Calculated properties

[r²SCAN+rVV10] bare W(110), reaction HfCp(OMe)3 → Hf(C5H5)(OMe)2* + OMe* (HfCp(OMe)3 = (cyclopentadienyl)trimethoxohafnium) at a full inhibitor layer of acetylacetone (enol) (bound by Hacac → C5H7O2* + ½ H2; 2.7 per nm²), 1.48 nm² cell: partial charge of the reacting W atom at the transition state from Bader analysis = 0.36 e, partial charge of the reacting Hf atom at the transition state from Bader analysis = 2.54 e, partial charge of the reacting O atom at the transition state from Bader analysis = -1.20 e